DFT-PBEsol predicts that CrNbCSi (R3m) (-1% (0001) biaxial strain) has a DOS within ~0.2 eV of EF of 0.929 states/eV per atom, a mean magnitude of the group velocity on the Fermi surface of 2.639 10⁵ m/s, a spin polarisation in the vicinity of the Fermi level of -8.86 %, a highest spin magnetic moment among all atomic sites of 0.225 Bohr magnetons, an E_strain of 2.482 meV/atom and a mean in-plane normal stress in the tension-positive convention of -3.018 GPa.
DFT-PBE predicts that TaV₄N₅ (P6̄m2) (remark: doubtful) has a DOS within ~0.2 eV of EF of 0.133 states/eV per atom.